{"compound": "Cd2Hg2ZnSe3S2", "space_group": "Cm", "method": "PBEsol+D3", "remark": "doubtful: it includes the strain energy of another functional's geometry", "formation energy [eV/atom]": -0.5}
{"compound": "Ta2Ru5As (100)", "space_group": "Pbam", "system": "t_film = 8.1 Å", "method": "r2SCAN", "vacuum work function [eV]": 4.2}